| formula | system | functional | remark | electric quadrupole coupling constant C_Q of the O-17 nucleus [MHz] |
|---|---|---|---|---|
| amorphous InGaZnO4 | O atom (bonded to 1 In, 1 Ga and 1 Zn; to 2 In and 1 Zn without the defect; 3.65 Å from the defect) at an O vacancy (charge 0; the missing O was bonded to 2 In, 1 Ga and 1 Zn; nearest metals In at 2.0 Å, In at 2.1 Å, Ga at 2.4 Å, Zn at 2.4 Å and In at 3.2 Å) | LAK on r2SCAN geometries | such values missed their lab check; a learned potential made the glass; the sign means little, as η is near 1 | 4.91 |